| crystal | symmetry | case | theory | remark | ⁷⁵As isotropic hfcc [MHz] | ⁷⁵As dipolar hyperfine coupling A_dip (A∥ = A_iso + 2A_dip) [MHz] |
|---|---|---|---|---|---|---|
| zinc-blende gallium arsenide | F4̄3m | Ga antisite on the As site, charge -1, spin 1/2, about C3v symmetry, nucleus: As with 4 Ga at 2.45 to 2.46 Å, 8.09 Å from the atom with the most spin, mean of 3 alike | r²SCAN on HSE06 geometries | the isotropic part lacks core polarization; in a test radical the isotropic part was over 25% off the all-electron value | 15.3 | 6.18 |